{"formula": "trigonal Zr₈Ga₄CN₃", "sg": "P-3m1", "case": "neutral N vacancy defect (VN) (site 2 of 2), 48-atom cell, chemical potentials of the pure elements", "xc": "r2SCAN", "formation energy [eV]": 4.73}
{"formula": "NbS₂H", "case": "2D sheet", "xc": "HSEsol", "ionization energy [eV]": 7.22}
{"formula": "monoclinic Sr₄O₃F₂ (010)", "sg": "C2/m", "case": "film 7.2 angstroms in thickness", "xc": "r2SCAN", "calculated smallest direct gap [eV]": 2.480}
{"formula": "pyrite-type PdSe₂", "case": "Re dopant on a Pd site (RePd), 1/8 substitution", "xc": "LDA", "remark": "doubtful: it includes the strain energy of another functional's geometry", "substitution energy [eV]": 0.08}
{"formula": "rhombohedral CdZn₃S₄ (11-20)", "sg": "R3m", "case": "film 7.7 angstroms in thickness", "xc": "LDA", "electron affinity [eV]": 4.07}
{"formula": "cubic Hf₂RuRh (110)", "sg": "Fm-3m", "case": "film 6.8 angstroms in thickness", "xc": "BEEF-vdW", "remark": "doubtful", "density of states within about 0.2 eV of the Fermi level [states/eV per atom]": 0.644}
{"formula": "MgScTaO5", "sg": "Amm2", "case": "S substituting for O (site 2 of 6), 1 in 30", "xc": "HSE06", "substitution energy [eV]": 4.67}
{"formula": "orthorhombic Y₂NiGe₆", "sg": "Amm2", "xc": "LDA", "density of states within about 0.2 eV of the Fermi level [states/eV per atom]": 0.268}
{"formula": "tetragonal FePd₂Au (110)", "sg": "P4/mmm", "case": "film 7.8 angstroms in thickness", "xc": "PBEsol", "calculated band gap [eV]": 0.00}
{"formula": "monoclinic GaI₂", "sg": "C2", "case": "neutral I vacancy defect (VI) (site 2 of 2), 48-atom simulation cell", "xc": "HSE06", "mean outward shift of the defect site's first shell of neighbours [Å]": -0.241, "largest shift of a host atom [Å]": 1.571}
{"formula": "CsCl-type TmCd", "sg": "Pm-3m", "case": "(110) surface, 5.2 Å film", "xc": "r2SCAN", "magnetic moment [μB per atom]": 0.77}
{"formula": "monoclinic Sn₃GeSi₁₀", "sg": "Cm", "case": "Ga dopant on a Si site (GaSi) (site 9 of 10), 1/50 substitution", "xc": "HSE06", "substitution energy [eV]": -0.06}